GeZrSi2O8 in I-4m2 by r2SCAN (remark: doubtful: it includes the strain energy of another functional's geometry) -> enthalpy of formation -2.71 eV atom⁻¹
InAlGa2As2P2 in Pm by r2SCAN (remark: doubtful: it includes the strain energy of another functional's geometry) -> enthalpy of formation -0.48 eV atom⁻¹
MoO12Re3 in P4/mmm by MS2 (remark: doubtful: it includes the strain energy of another functional's geometry) -> enthalpy of formation -1.69 eV atom⁻¹
chalcopyrite AlCuSe2 by PBE -> enthalpy of formation -0.63 eV atom⁻¹
CrIrLa in P21 by PBE -> enthalpy of formation -0.16 eV atom⁻¹
Eu2Sb5Si3Zr2 in P-4m2 by PBE+U -> enthalpy of formation -0.46 eV atom⁻¹
Co2InSb in P-6m2 by revPBE (remark: doubtful: it includes the strain energy of another functional's geometry) -> enthalpy of formation 0.07 eV atom⁻¹
CaO6Sn2Sr in P4/mmm by PBE -> enthalpy of formation -2.12 eV atom⁻¹